{"compound": "zinc blende gallium arsenide", "space_group": "F-43m", "system": "vacancy–H complex (V_{Ga}–H_{i}), charge -1, spin 1/2, about Cs symmetry, nucleus: Ga with 4 As at 2.43 to 2.47 Å, 2.43 Å from the atom with the most spin, mean of 2 alike", "method": "HSE06", "remark": "probably depends on the cell's size", "net spin within the atom's Voronoi cell [electrons]": 0.005, "s contribution to the site's PAW-sphere spin magnetisation [electrons]": -0.003, "d-projected spin magnetization within the atom's PAW sphere [electrons]": 0.004}